First-principles data

We ran PET-OMAD-S (machine-learned potential) on La₈Bi₂AsP₃Te₂ (C2/m) and found that its formation energy is -1.33 eV per atom.
When an Ag-for-Pd substitution in Mg₄Pd₃ (R3̄) (on 1 of 12 sublattice sites) is calculated with r2SCAN, the lattice constant a is 12.02 Å, the lattice constant c is 5.556 Å, the mean distance from the doped site to its 14 nearest neighbours is 2.988 Å and the change in volume per atom is 1.033 %.
When a Zr-for-Ag substitution in AgCu₂PS₄ (Pmn2₁) (on 1 of 4 sublattice sites) is calculated with LDA (remark: doubtful: the moment doesn't fit the electron count, so bands are partly filled on this k-mesh), the net spin moment of the cell is 0.516 μB and the largest spin moment on one atom is 0.123 μB.
When a Te-for-Zn substitution in zinc metagermanate (Pnma) (on 1 of 8 sublattice sites) is calculated with HSE06 (remark: doubtful: it includes the strain energy of another functional's geometry), the substitution energy is 5.20 eV.
We ran BEEF-vdW on a neutral vacant Nb site in TiTaNb₂Co₈ (P4̄m2) (supercell size: 24 atoms, reference: pure elements) (remark: doubtful: it includes the strain energy of another functional's geometry) and found that its formation energy is 2.76 eV.
When the (001) surface of Au3CuGa2 (Pmmn) (10.8 Å film) is calculated with GAM (remark: doubtful: it includes the strain energy of another functional's geometry), the surface energy is 1.06 J/m².
We ran TM on the Ir₃Ni (110) surface (Pmmm) (d_slab = 8.7 Å) (remark: doubtful: it includes the strain energy of another functional's geometry) and found that its surface energy is 2.81 J/m².
We ran r2SCAN on a Te-for-Sb substitution in SrMn₂Sb₂ (P3̄m1) (on 1 of 12 sublattice sites) and found that its lattice constant a is 4.588 Å, its lattice constant c is 7.733 Å, its mean distance from the doped site to its 4 nearest neighbours is 2.847 Å and its change in volume per atom is -0.251 %.